At the DFT (PBEsol) level, CdInAlO4 in R3m (-1% uniaxial strain along [11-20]) shows a strain energy E<sub>s</sub> of 0.537 meV per atom and a uniaxial stress (tension positive) of -1.400 GPa.